{"formula": "amorphous Ga-Zn oxide (Ga:Zn = 1:1)", "case": "O atom (bonded to 2 Ga and 1 Zn at 1.85 to 1.97 Å), defect-free, quenched sample 6", "xc": "HSE06 on r2SCAN geometries", "remark": "such values missed their lab check; a learned potential made the glass", "nuclear quadrupole coupling constant C_Q of ¹⁷O [MHz]": 4.70}
{"formula": "amorphous multicomponent oxide with In, Ga and Zn cations in a mole ratio of 2:3:1", "case": "O atom (bonded to 1 In and 2 Ga; 3.63 Å from the defect) at interstitial H (charge -1; as a hydroxyl; nearest metals Zn at 2.2 Å, In at 2.4 Å, In at 2.6 Å, In at 2.8 Å and Ga at 3.3 Å)", "xc": "r²SCAN", "remark": "such values missed their lab check; a learned potential made the glass; metals trap two of the electrons, and in HSE06 such forms are almost never as stable as charge +1", "nuclear quadrupole coupling constant C_Q of ¹⁷O [MHz]": 5.67, "ηQ": 0.25}
{"formula": "amorphous multicomponent oxide with In, Ga and Zn cations in a mole ratio of 1:1:4", "case": "O atom (bonded to 1 Ga and 3 Zn at 1.89 to 2.17 Å), sample 5, generated by quenching, no defect introduced", "xc": "r²SCAN", "remark": "such values missed their lab check; a learned potential made the glass", "nuclear quadrupole coupling constant C_Q of ¹⁷O [MHz]": 2.54, "ηQ": 0.74}
{"formula": "amorphous Ga2O3 (a-Ga2O3)", "case": "O atom (bonded to 3 Ga; 3.00 Å from the defect) at interstitial H (charge +1; as a hydroxyl; nearest metals Ga at 2.4 Å, Ga at 2.4 Å, Ga at 2.8 Å, Ga at 3.0 Å and Ga at 3.3 Å)", "xc": "r²SCAN", "remark": "such values missed their lab check; a learned potential made the glass", "nuclear quadrupole coupling constant C_Q of ¹⁷O [MHz]": 6.24, "ηQ": 0.61}
{"formula": "amorphous Ga-Zn-O with Ga:Zn = 2:1", "case": "O atom (bonded to 1 Ga and 2 Zn at 1.87 to 1.95 Å), sample 8, generated by quenching, no defect introduced", "xc": "HSE06 on r2SCAN geometries", "remark": "such values missed their lab check; a learned potential made the glass", "nuclear quadrupole coupling constant C_Q of ¹⁷O [MHz]": 5.35}
{"formula": "amorphous multicomponent oxide with In, Ga and Zn cations in a mole ratio of 2:1:1", "case": "O atom (bonded to 2 In, 1 Ga and 1 Zn; 3.74 Å from the defect) at interstitial H (charge -1; as a hydroxyl; nearest metals Ga at 2.4 Å, In at 2.5 Å, Ga at 2.7 Å, Zn at 2.7 Å and In at 2.7 Å)", "xc": "LAK on r2SCAN geometries", "remark": "such values missed their lab check; a learned potential made the glass; metals trap two of the electrons, and in HSE06 such forms are almost never as stable as charge +1; includes a lasting rearrangement of the glass; the sign means little, as η is near 1", "nuclear quadrupole coupling constant C_Q of ¹⁷O [MHz]": -2.73}
{"formula": "amorphous In-Zn-O with In:Zn = 5:1", "case": "O atom (bonded to 3 In and 1 Zn; 3.69 Å from the defect) at interstitial H (charge -1; as H on metal; nearest metals In at 1.8 Å, In at 1.9 Å, In at 3.0 Å, In at 3.5 Å and Zn at 3.6 Å)", "xc": "LAK on r2SCAN geometries", "remark": "such values missed their lab check; a learned potential made the glass; usually not the lowest form at this charge", "nuclear quadrupole coupling constant C_Q of ¹⁷O [MHz]": -1.94}
{"formula": "amorphous In-Ga oxide (In:Ga = 1:5)", "case": "O atom (bonded to 3 Ga; 3.15 Å from the defect) at an O vacancy holding one H (charge -1; as H on metal; the missing O was bonded to 1 In and 2 Ga; nearest metals Ga at 1.4 Å, Ga at 1.6 Å, In at 2.4 Å, Ga at 2.8 Å and Ga at 3.4 Å)", "xc": "HSE06 on r2SCAN geometries", "remark": "such values missed their lab check; a learned potential made the glass; metals trap two of the electrons, and in HSE06 such forms are almost never as stable as charge +1", "nuclear quadrupole coupling constant C_Q of ¹⁷O [MHz]": 4.62}
{"formula": "amorphous In-Ga-Zn oxide (In:Ga:Zn = 3:1:1)", "case": "O atom (bonded to 4 In at 2.15 to 2.26 Å), defect-free, quenched sample 7", "xc": "HSE06 on r2SCAN geometries", "remark": "such values missed their lab check; a learned potential made the glass", "nuclear quadrupole coupling constant C_Q of ¹⁷O [MHz]": -1.83}
{"formula": "amorphous Ga-Zn-O with Ga:Zn = 5:1", "case": "O atom (bonded to 3 Ga; 2.84 Å from the defect) at two interstitial H from a split H2 (charge 0; as one H on metal and a hydroxyl; the metals nearest to either H are Ga at 1.6 Å, Ga at 2.4 Å, Ga at 2.5 Å, Zn at 2.8 Å and Ga at 3.0 Å)", "xc": "HSE06 on r2SCAN geometries", "remark": "such values missed their lab check; a learned potential made the glass", "nuclear quadrupole coupling constant C_Q of ¹⁷O [MHz]": 3.24}
{"formula": "amorphous In-Zn-O with In:Zn = 1:5", "case": "O atom (bonded to 4 Zn; 3.70 Å from the defect) at interstitial H (charge +1; as a hydroxyl; nearest metals Zn at 2.4 Å, Zn at 2.4 Å, Zn at 2.5 Å, In at 2.7 Å and Zn at 2.7 Å)", "xc": "HSE06 on r2SCAN geometries", "remark": "such values missed their lab check; a learned potential made the glass", "nuclear quadrupole coupling constant C_Q of ¹⁷O [MHz]": 1.13}
{"formula": "amorphous multicomponent oxide with In, Ga and Zn cations in a mole ratio of 5:1:3", "case": "O atom (bonded to 3 In and 1 Zn at 1.98 to 2.27 Å), sample 6, generated by quenching, no defect introduced", "xc": "HSE06 on r2SCAN geometries", "remark": "such values missed their lab check; a learned potential made the glass", "nuclear quadrupole coupling constant C_Q of ¹⁷O [MHz]": -2.27}
{"formula": "amorphous In-Ga oxide (In:Ga = 1:1)", "case": "O atom (bonded to 1 In and 2 Ga; 3.32 Å from the defect) at an O vacancy (charge 0; the missing O was bonded to 1 In and 2 Ga; nearest metals In at 1.5 Å, Ga at 1.8 Å, Ga at 2.5 Å, Ga at 3.0 Å and Ga at 3.6 Å)", "xc": "LAK on r2SCAN geometries", "remark": "such values missed their lab check; a learned potential made the glass", "nuclear quadrupole coupling constant C_Q of ¹⁷O [MHz]": 4.55}
{"formula": "amorphous In-Zn-O with In:Zn = 1:2", "case": "O atom (bonded to 4 Zn; 3.16 Å from the defect) at interstitial H (charge -1; as a hydroxyl; nearest metals In at 2.4 Å, Zn at 2.5 Å, Zn at 2.5 Å, In at 2.6 Å and Zn at 3.4 Å)", "xc": "HSE06 on r2SCAN geometries", "remark": "such values missed their lab check; a learned potential made the glass; it may ionize in a larger cell; metals trap two of the electrons, and in HSE06 such forms are almost never as stable as charge +1", "nuclear quadrupole coupling constant C_Q of ¹⁷O [MHz]": -1.75}
{"formula": "amorphous multicomponent oxide with In, Ga and Zn cations in a mole ratio of 5:1:6", "case": "O atom (bonded to 2 In and 2 Zn; 3.37 Å from the defect) at an O vacancy (charge 0; the missing O was bonded to 1 In and 2 Zn; nearest metals In at 1.3 Å, Zn at 1.7 Å, Zn at 2.7 Å, Zn at 2.8 Å and Zn at 3.2 Å)", "xc": "LAK on r2SCAN geometries", "remark": "such values missed their lab check; a learned potential made the glass; includes a lasting rearrangement of the glass", "nuclear quadrupole coupling constant C_Q of ¹⁷O [MHz]": 1.19}
{"formula": "amorphous In-Ga-Zn oxide (In:Ga:Zn = 1:3:6)", "case": "O atom (bonded to 4 Zn; 3.50 Å from the defect) at interstitial H (charge +1; as a hydroxyl; nearest metals Zn at 2.3 Å, Zn at 2.4 Å, Ga at 2.5 Å, Zn at 2.6 Å and Ga at 2.7 Å)", "xc": "r²SCAN", "remark": "such values missed their lab check; a learned potential made the glass", "nuclear quadrupole coupling constant C_Q of ¹⁷O [MHz]": -1.36, "ηQ": 0.76}
{"formula": "amorphous multicomponent oxide with In, Ga and Zn cations in a mole ratio of 1:1:2", "case": "O atom (bonded to 1 Ga and 3 Zn; 2.86 Å from the defect) at interstitial H (charge -1; as a hydroxyl; nearest metals Ga at 2.3 Å, Zn at 2.4 Å, In at 3.0 Å, Ga at 3.1 Å and In at 3.1 Å)", "xc": "LAK on r2SCAN geometries", "remark": "such values missed their lab check; a learned potential made the glass; it may ionize in a larger cell; metals trap two of the electrons, and in HSE06 such forms are almost never as stable as charge +1", "nuclear quadrupole coupling constant C_Q of ¹⁷O [MHz]": -2.67}
{"formula": "amorphous Ga-Zn-O with Ga:Zn = 1:2", "case": "O atom (bonded to 2 Ga and 1 Zn; 3.76 Å from the defect) at interstitial H (charge -1; as a hydroxyl; nearest metals Ga at 2.3 Å, Ga at 2.5 Å, Ga at 2.5 Å, Zn at 3.0 Å and Zn at 3.5 Å)", "xc": "LAK on r2SCAN geometries", "remark": "such values missed their lab check; a learned potential made the glass; metals trap two of the electrons, and in HSE06 such forms are almost never as stable as charge +1", "nuclear quadrupole coupling constant C_Q of ¹⁷O [MHz]": 4.74}
{"formula": "amorphous In-Ga-Zn oxide (In:Ga:Zn = 2:1:2)", "case": "O atom (bonded to 1 In, 1 Ga and 1 Zn; 3.01 Å from the defect) at interstitial H (charge +1; as a hydroxyl; nearest metals In at 2.6 Å, In at 2.7 Å, Ga at 2.7 Å, In at 2.8 Å and In at 3.0 Å)", "xc": "LAK on r2SCAN geometries", "remark": "such values missed their lab check; a learned potential made the glass; the sign means little, as η is near 1", "nuclear quadrupole coupling constant C_Q of ¹⁷O [MHz]": -2.79}
{"formula": "amorphous multicomponent oxide with In, Ga and Zn cations in a mole ratio of 3:2:1", "case": "O atom (bonded to 3 In; 2.95 Å from the defect) at interstitial H (charge -1; as H on metal; nearest metals Zn at 1.7 Å, In at 1.8 Å, In at 2.6 Å, In at 3.3 Å and Ga at 3.7 Å)", "xc": "LAK on r2SCAN geometries", "remark": "such values missed their lab check; a learned potential made the glass; usually not the lowest form at this charge", "nuclear quadrupole coupling constant C_Q of ¹⁷O [MHz]": 3.95}
{"formula": "amorphous In-Zn-O with In:Zn = 2:1", "case": "O atom (bonded to 1 In and 3 Zn; to 2 In and 2 Zn without the defect; 2.82 Å from the defect) at an O vacancy (charge 0; the missing O was bonded to 1 In and 2 Zn; nearest metals Zn at 1.7 Å, In at 1.8 Å, Zn at 2.4 Å, In at 3.5 Å and In at 3.5 Å)", "xc": "r²SCAN", "remark": "such values missed their lab check; a learned potential made the glass; includes a lasting rearrangement of the glass", "nuclear quadrupole coupling constant C_Q of ¹⁷O [MHz]": 3.40, "ηQ": 0.87}
{"formula": "amorphous multicomponent oxide with In, Ga and Zn cations in a mole ratio of 1:2:1", "case": "O atom (bonded to 2 Ga and 1 Zn; 3.32 Å from the defect) at interstitial H (charge +1; as a hydroxyl; nearest metals Ga at 2.5 Å, Zn at 2.5 Å, Zn at 2.6 Å, In at 2.8 Å and Ga at 3.0 Å)", "xc": "r²SCAN", "remark": "such values missed their lab check; a learned potential made the glass", "nuclear quadrupole coupling constant C_Q of ¹⁷O [MHz]": 4.81, "ηQ": 0.11}
{"formula": "amorphous multicomponent oxide with In, Ga and Zn cations in a mole ratio of 1:4:1", "case": "O atom (neighbours Ga at 1.80 Å (which has 4 O), Zn at 1.89 Å (4 O), In at 2.19 Å (6 O); 3.69 Å from the defect) at interstitial H (charge -1; as H on metal; nearest metals Zn at 1.7 Å, In at 1.8 Å, Ga at 2.8 Å, Ga at 2.9 Å and Ga at 3.4 Å)", "xc": "LAK on r2SCAN geometries", "remark": "such values missed their lab check; a learned potential made the glass; usually not the lowest form at this charge", "nuclear quadrupole coupling constant C_Q of ¹⁷O [MHz]": 5.31, "ηQ": 0.63}
{"formula": "amorphous Ga-Zn oxide (Ga:Zn = 1:5)", "case": "O atom (bonded to 4 Zn; to 5 Zn without the defect; 2.54 Å from the defect) at an O vacancy (charge +2; the missing O was bonded to 1 Ga and 2 Zn; nearest metals Ga at 2.4 Å, Zn at 2.7 Å, Zn at 2.7 Å, Zn at 2.7 Å and Zn at 2.8 Å)", "xc": "LAK on r2SCAN geometries", "remark": "such values missed their lab check; a learned potential made the glass", "nuclear quadrupole coupling constant C_Q of ¹⁷O [MHz]": -2.16}
{"formula": "amorphous In2O3 (a-In2O3)", "case": "O atom (of a hydroxyl; neighbours In at 2.14 Å (which has 5 O), In at 2.27 Å (6 O), In at 2.42 Å (6 O); H at 1.015 Å; 1.02 Å from the defect) at interstitial H (charge +1; as a hydroxyl; nearest metals In at 2.5 Å, In at 2.6 Å, In at 2.7 Å, In at 2.8 Å and In at 2.9 Å)", "xc": "r²SCAN", "remark": "such values missed their lab check; a learned potential made the glass", "nuclear quadrupole coupling constant C_Q of ¹⁷O [MHz]": -3.53, "ηQ": 0.33}
{"formula": "amorphous multicomponent oxide with In, Ga and Zn cations in a mole ratio of 4:1:1", "case": "O atom (bonded to 4 In; 2.27 Å from the defect) at an O vacancy (charge +2; the missing O was bonded to 4 In; nearest metals In at 2.0 Å, In at 2.6 Å, In at 2.6 Å, In at 2.7 Å and In at 3.6 Å)", "xc": "LAK on r2SCAN geometries", "remark": "such values missed their lab check; a learned potential made the glass; includes a lasting rearrangement of the glass; the sign means little, as η is near 1", "nuclear quadrupole coupling constant C_Q of ¹⁷O [MHz]": -0.89}
{"formula": "amorphous In-Ga-Zn oxide (In:Ga:Zn = 10:1:1)", "case": "O atom (neighbours In at 2.05 Å (which has 6 O), In at 2.10 Å (5 O), In at 2.10 Å (5 O); 2.07 Å from the defect) at an O vacancy (charge +2; the missing O was bonded to 3 In; nearest metals In at 1.8 Å, In at 2.4 Å, In at 2.5 Å, In at 3.2 Å and In at 3.3 Å)", "xc": "LAK on r2SCAN geometries", "remark": "such values missed their lab check; a learned potential made the glass; the sign means little, as η is near 1", "nuclear quadrupole coupling constant C_Q of ¹⁷O [MHz]": 3.84, "ηQ": 0.94}
{"formula": "amorphous In-Zn-O with In:Zn = 1:3", "case": "O atom (bonded to 2 In and 2 Zn; 3.82 Å from the defect) at an O vacancy (charge +2; the missing O was bonded to 1 In and 3 Zn; nearest metals Zn at 2.3 Å, In at 2.3 Å, Zn at 2.6 Å, Zn at 2.7 Å and Zn at 2.7 Å)", "xc": "HSE06 on r2SCAN geometries", "remark": "such values missed their lab check; a learned potential made the glass; the sign means little, as η is near 1", "nuclear quadrupole coupling constant C_Q of ¹⁷O [MHz]": 1.47}
{"formula": "amorphous InGaZnO4 (cooled at 3 K/ps)", "case": "O atom (bonded to 2 In, 1 Ga and 1 Zn; 3.27 Å from the defect) at an O vacancy holding one H (charge +1; as H on metal; the missing O was bonded to 1 In, 1 Ga and 1 Zn; nearest metals Zn at 1.8 Å, In at 2.0 Å, Ga at 2.5 Å, Ga at 3.3 Å and In at 3.7 Å)", "xc": "r²SCAN", "remark": "such values missed their lab check; a learned potential made the glass", "nuclear quadrupole coupling constant C_Q of ¹⁷O [MHz]": 1.34, "ηQ": 0.81}
{"formula": "amorphous In-Ga oxide (In:Ga = 1:2)", "case": "O atom (bonded to 3 Ga at 1.85 to 2.28 Å), defect-free, quenched sample 6", "xc": "r²SCAN", "remark": "such values missed their lab check; a learned potential made the glass; the sign means little, as η is near 1", "nuclear quadrupole coupling constant C_Q of ¹⁷O [MHz]": -4.84, "ηQ": 0.97}
{"formula": "amorphous In-Ga-O with In:Ga = 3:1", "case": "O atom (bonded to 2 In and 2 Ga at 1.94 to 2.37 Å), sample 8, generated by quenching, no defect introduced", "xc": "HSE06 on r2SCAN geometries", "remark": "such values missed their lab check; a learned potential made the glass", "nuclear quadrupole coupling constant C_Q of ¹⁷O [MHz]": -3.40}
{"formula": "amorphous multicomponent oxide with In, Ga and Zn cations in a mole ratio of 2:1:3", "case": "O atom (bonded to 1 In and 3 Zn; 2.68 Å from the defect) at interstitial H (charge -1; as a hydroxyl; nearest metals Zn at 2.3 Å, Zn at 2.4 Å, Zn at 2.5 Å, Zn at 2.6 Å and In at 2.8 Å)", "xc": "LAK on r2SCAN geometries", "remark": "such values missed their lab check; a learned potential made the glass; metals trap two of the electrons, and in HSE06 such forms are almost never as stable as charge +1; includes a lasting rearrangement of the glass", "nuclear quadrupole coupling constant C_Q of ¹⁷O [MHz]": -1.23}